Calculated properties

| Crystal | Case | Theory | Remark | Result |
|---|---|---|---|---|
| bare InAs(110) | etch step *InBr2 + Br2(g) → *InBr2-Br + Br (on 1 As), where Br is shared with In (Br2 splitting its Br-Br bond; once the site has reacted with 2 Br2), 1.57 nm² cell | r2SCAN+rVV10 | the saddle covers only a later part of the step; the saddle may be that of another motion | zero-point energy (ZPE) contribution to the barrier height, relative to the path's starting point -0.01 eV; zero-point energy correction to the transition-state energy, relative to the separated reactants 0.01 eV |
| bare Co(0001) surface | etch step SF6(g) → F (on 3 Co) + SF5 (on 2 Co), where the SF5 is held only through its F, with no bond from its S to the surface (SF6 breaking its S-F bond), 0.84 nm² surface cell | r2SCAN+rVV10 | - | zero-point energy correction to the activation barrier, relative to the adsorbed state -0.13 eV; zero-point energy correction to the transition-state energy, relative to the separated reactants -0.13 eV; zero-point energy correction to the pre-reaction adsorption energy 0 eV; ZPE(product) − ZPE(separated reactants) -0.16 eV |
| slab of Ge(111) whose top-layer atoms are each capped with one Br | etch step (*Ge)3GeBr + H(g) → (*Ge)2GeHBr + *Ge• (H• breaking the Ge-Ge back bond), 1.25 nm² surface cell | r2SCAN+rVV10 | the saddle may be that of another motion | ΔZPE‡ (relative to the adsorbed state) 0.02 eV; ZPE correction to the transition-state energy relative to the separated reactants 0.05 eV |
| clean In$_{0.5}$Ga$_{0.5}$As(110) surface | etch step *GaBr + HBr(g) → *GaBr-Br + H (on 1 As), where Br is shared with Ga (HBr splitting its H-Br bond; once the site has reacted with 1 HBr), 1.46 nm² surface cell | r2SCAN+rVV10 | the alloy is an ordered stand-in; the molecule first splits at other atoms; the saddle covers only a later part of the step | zero-point correction to the activation barrier (from the start of the path) -0.01 eV; ZPE correction to the transition-state energy relative to the separated reactants 0.05 eV |
| bare GaAs(110) | etch step *GaF2 + HF(g) → *GaF2-F + H (on 1 As), where F is shared with Ga (HF splitting its H-F bond; once the site has reacted with 2 HF), 1.35 nm² cell | r2SCAN+rVV10 | the molecule first splits at other atoms | zero-point correction to the activation barrier (from an intermediate) -0.01 eV; ZPE correction to the transition-state energy relative to the separated reactants -0.09 eV |
| hydrogen-passivated (2×1) reconstruction of the germanium (001) surface, outside the reaction site | reaction SiH2Cl2(g) → SiHCl2* + H* (dissociative adsorption; SiHCl2 goes to the Sn atom and H to the Ge atom) at the two atoms of one dimer (bare Ge and bare Sn), 2.56 nm² surface cell | r2SCAN+rVV10 | the saddle may be that of another motion | ZPE correction to the forward barrier from an intermediate -0.08 eV; zero-point energy correction to the transition-state energy relative to the separated reactants -0.05 eV |
| hydroxylated bixbyite Y2O3(111), with 3.1 bridging OH per nm² | reaction O-Y(C5H5)2* + H2O → O-Y(C5H5)(OH)* + CpH (co-reactant's ligand exchange; following O-H* + YCp3 → O-Y(C5H5)2* + CpH; the grafted Y is bonded to one O and one OH of the surface), 1.94 nm² cell | r2SCAN+rVV10 | - | ΔZPE‡ (transition state minus adsorbed state) -0.14 eV; zero-point energy correction to the transition-state energy relative to the separated reactants -0.06 eV; ΔZPE_ads before reaction 0.08 eV; ZPE contribution to the overall reaction energy, with reactants and products both at infinite separation 0.00 eV |
| (0001) surface of β-Si$_3$N$_4$ covered with NH$_2$ (6.0 nm⁻²) and NH (6.0 nm⁻²) | reaction NH2* + H2O2 → OOH* + NH3 (surface group's replacement), 1.50 nm² supercell | r2SCAN+rVV10 | the saddle covers only part of the step | zero-point correction to the barrier height measured from the adsorbed reactants 0.00 eV; zero-point energy correction to the transition-state energy relative to the separated reactants 0.08 eV |
| one-OH-one-H-per-dimer Si(100)-(2×1) with all OH on the same side of the row | etch step (*Si)2(*SiH)Si(OH) + HBr(g) → (*Si)2(*SiH)SiBr + H2O(g) (HBr replacing OH), 1.18 nm² surface cell | r2SCAN+rVV10 | the saddle covers only a later part of the step; the surface is metastable, as it has a lower form | zero-point energy correction to the activation barrier, relative to the adsorbed state 0.07 eV |
| α-cristobalite SiO2(101) with 4.9 single silanols per nm² | etch step (*NH)SiF(CH3)2 + HCl(g) → *NH2 + SiClF(CH3)2(g) (HCl breaking the last Si-N back bond), 1.63 nm² cell | r2SCAN+rVV10 | the saddle covers only a later part of the step | ΔZPE‡ (relative to the adsorbed state) 0.03 eV; ZPE correction to the transition-state energy relative to the separated reactants 0.17 eV |
| hydrogen-passivated Si$_{0.5}$Ge$_{0.5}$(100)-2×1 surface with a single H bonded to every dimer atom | etch step (*Ge)(*Si)Si(OH)2 + H2O(g) + H2O(g) → (*Si)Si(OH)3 + *GeH + H2O(g) (H2O breaking the Si-Ge back bond, with a second H2O as the proton's relay; once the site has reacted with 1 H2O), at the Si coordinated before reaction to two O (1.64, 1.65 Å), one Si (2.36 Å) and one Ge (2.40 Å), the 2.40 Å bond breaking, 1.22 nm² cell | r2SCAN+rVV10 | one random arrangement of the alloy | ΔZPE‡ (relative to the adsorbed state) -0.04 eV; ZPE correction to the transition-state energy relative to the separated reactants 0.17 eV; ΔE$_{ZPE}$ (coadsorption of both molecules, before reaction) 0.21 eV; zero-point vibrational energy (ZPVE) correction to the reaction energy, with reactants and products at infinite separation 0.02 eV |
| AlN (10$\bar{1}$0) facet with one Al–NH$_2$ bond per top Al and one N–H bond per top N | reaction N-AlEt2* + NH2 → N-AlEt(CH2CH2)* + NH3 (hydrogen abstraction by a radical; following N-H* + AlEt3 → N-AlEt2* + C2H6; the grafted Al is bonded to one N and one NH2 of the surface), 0.93 nm² supercell | r2SCAN+rVV10 | - | zero-point correction to the barrier height measured from the adsorbed reactants -0.09 eV; zero-point energy correction to the transition-state energy relative to the separated reactants -0.02 eV; ΔE$_{ZPE}$ of reaction, separated products minus separated reactants 0.03 eV |
| Ta(110) bearing 4.9 terrace Cl per nm² | etch step *TaOCl2 + *Cl → TaOCl3(g) (the Ta is an adatom, and takes Cl from the terrace), 1.23 nm² surface cell | r2SCAN+rVV10 | - | zero-point correction to the activation barrier -0.01 eV; zero-point contribution to ΔE$_{rxn}$ to the separated products -0.01 eV |
| bare Al(111) surface | reaction BCl3 → BCl2* + Cl* (dissociative adsorption), 1.10 nm² surface cell | r2SCAN+rVV10 | - | ΔZPE‡ (transition state minus adsorbed state) -0.01 eV; zero-point energy correction to the transition-state energy relative to the separated reactants -0.03 eV; ΔZPE_ads before reaction -0.02 eV; ZPE contribution to the overall reaction energy, from the separated reactants to the product -0.03 eV |
| bare Pt(111) surface | reaction AlMe3 → AlMe2* + Me* (dissociative adsorption), 1.07 nm² surface cell | r2SCAN+rVV10 | its electronic state is in doubt; other bonds change too; the saddle covers only a later part of the step | zero-point-energy correction to the energy barrier from the initial state of the path -0.01 eV; zero-point energy correction to the transition-state energy relative to the separated reactants 0.10 eV |
| hydroxylated wurtzite ZnO(0001), with 5.6 bridging OH per nm² | reaction OH* + H2S → SH* + H2O (surface group's replacement), 1.08 nm² cell | r2SCAN+rVV10 | the polar slab has an unscreened field; the saddle covers only a later part of the step | zero-point-energy correction to the energy barrier from the initial state of the path -0.06 eV; zero-point energy correction to the transition-state energy relative to the separated reactants 0.13 eV |
| bare Au(111) | reaction WCl5 → WCl4* + Cl* (dissociative adsorption), 1.16 nm² cell | r2SCAN+rVV10 | - | ΔZPE‡ (transition state minus adsorbed state) 0.00 eV; zero-point energy correction to the transition-state energy relative to the separated reactants 0.00 eV; ΔZPE_ads before reaction 0.00 eV; ZPE contribution to the overall reaction energy, from the separated reactants to the product -0.01 eV |
| alpha-Al$_2$O$_3$ (0001) after chlorination, with 5.1 singly coordinated Cl and 5.1 bridging OH per nm² | etch step *AlCl + HCl(g) → *AlCl-Cl + H (on 1 O) (HCl splitting its H-Cl bond), 1.37 nm² surface cell | r2SCAN+rVV10 | - | ΔZPE‡ (relative to the adsorbed state) -0.05 eV; ZPE correction to the transition-state energy relative to the separated reactants 0.00 eV; ZPE correction to E$_{ads}$ (before reaction) 0.05 eV; ZPE(product) − ZPE(separated reactants) 0.14 eV |
| monolayer WSe2 | etch step ClF3(g) → ClF2 (near the surface, with no covalent bond to it) + F (on 1 Se), where the ClF2 is held as an anion (ClF3 breaking its Cl-F bond), 1.51 nm² surface cell | r2SCAN+rVV10 | - | ΔZPE‡ (relative to the adsorbed state) -0.02 eV; ZPE correction to the transition-state energy relative to the separated reactants -0.03 eV; ZPE correction to E$_{ads}$ (before reaction) 0 eV; ZPE(product) − ZPE(separated reactants) -0.02 eV |
| zb-ZnS(110) at one H$_2$S per top-layer Zn, with 1/3 of the H$_2$S dissociated into SH and H | reaction S-H* + WF6 → S-WF5* + HF (first ligand exchange), 1.22 nm² surface cell | r2SCAN+rVV10 | the reference surface relaxed to a lower form | ΔZPE‡ (transition state minus adsorbed state) -0.07 eV; zero-point energy correction to the transition-state energy relative to the separated reactants -0.02 eV; ΔZPE_ads before reaction 0.05 eV; ZPE contribution to the overall reaction energy, with reactants and products both at infinite separation -0.02 eV |
| hydrogen-covered GaP(001)-(2×2) surface | reaction Si2H6(g) + H* → SiH3* + SiH4(g) (exchange with a surface group; the molecule's Si atom bonds to the surface group's H atom, and the rest of the molecule stays on the surface) at a surface P atom, singly H-terminated dimers, 1.18 nm² in-plane cell | r2SCAN+rVV10 | - | zero-point correction to the barrier height measured from the adsorbed reactants -0.11 eV; zero-point energy correction to the transition-state energy relative to the separated reactants -0.08 eV; ZPE correction to E$_{ads}$ (before reaction) 0.03 eV; ΔE$_{ZPE}$ of reaction, separated products minus separated reactants -0.03 eV |
| amorphous HfO2 with 6.7 OH per nm² | reaction O-H* + Ta(NtBu)(NEt2)3 → O-Ta(NtBu)(NEt2)2* + HNEt2 (first ligand exchange), 1.19 nm² cell | r2SCAN+rVV10 | crowded by its periodic images; one patch of a glass that a learned potential made | ΔZPE‡ (transition state minus adsorbed state) -0.08 eV; zero-point energy correction to the transition-state energy relative to the separated reactants -0.07 eV |
| otherwise H-covered 4H-SiC(11-20) | reaction SiCl3CH3(g) → SiCl2CH3* + Cl* (dissociative adsorption; SiCl2CH3 goes to the C atom and Cl to the Si atom) at two bonded surface atoms (bare Si and bare C), 1.07 nm² cell | r2SCAN+rVV10 | - | zero-point correction to the barrier height measured from the adsorbed reactants 0.01 eV; zero-point energy correction to the transition-state energy relative to the separated reactants 0.03 eV; ZPE correction to E$_{ads}$ (before reaction) 0.02 eV; ΔZPE_rxn (separated reactants → product) 0.08 eV |
| ZnF$_2$(110) facet | ligand transfer F* + SOCl2 → Cl* + SOFCl, which hands Cl to a top Zn atom (originally bonded to 5 F), 1.65 nm² surface cell | r2SCAN+rVV10 | - | zero-point energy correction to the activation barrier, relative to the adsorbed state -0.03 eV; zero-point energy correction to the transition-state energy, relative to the separated reactants 0.00 eV; zero-point energy correction to the pre-reaction adsorption energy 0.03 eV; ZPE(separated products) − ZPE(separated reactants) 0.00 eV |